Within LAK on r2SCAN geometries, the 96 O atoms in amorphous InGaZnO4 cooled from the melt at 270 K/ps (pristine, quenched model 1) (remark: such values missed their lab check; a learned potential made the glass) is found to have a mean absolute ¹⁷O quadrupolar coupling constant C_Q over all sites of 3.52 MHz, a mean abs(C_Q) of ¹⁷O (53 sites, O–metal CN = 3) of 4.51 MHz and a mean abs(C_Q) of ¹⁷O (43 sites, O–metal CN = 4) of 2.29 MHz. Within HSE06 on r2SCAN geometries, the 84 O atoms in amorphous 1:3:6 indium-gallium-zinc oxide (pristine, quenched model 2) (remark: such values missed their lab check; a learned potential made the glass) is found to have a mean absolute ¹⁷O quadrupolar coupling constant C_Q over all sites of 3.38 MHz, a mean abs(C_Q) of ¹⁷O (31 sites, O–metal CN = 3) of 4.72 MHz and a mean abs(C_Q) of ¹⁷O (52 sites, O–metal CN = 4) of 2.59 MHz.